{"compound": "Si substituting for Mo at the (211) twin boundary in C11b MoSi2", "system": "substituting for Mo 1.1 Å from the boundary plane, one antisite atom per 0.85 nm²", "method": "r2SCAN meta-GGA", "remark": "not checked against measurements; the antisite atom relaxes over 1 Å off that site", "segregation energy from a substitutional site in bulk MoSi2 (negative if bound) [eV]": -2.23}
{"compound": "Si-site B substitution at the coincidence interface joining tetragonal MoSi₂(110) to TiN(001)", "system": "1 solute per 1.06 nm², 6:12 surface unit cell match, twist angle 1.7°, TiN strain 2.7% and -3.8%", "method": "r2SCAN meta-GGA", "remark": "not checked against measurements; an idealized interface, with no sites tried inside the TiN", "segregation energy from a substitutional site in bulk MoSi2 (negative if bound) (most stable site) [eV]": -0.91}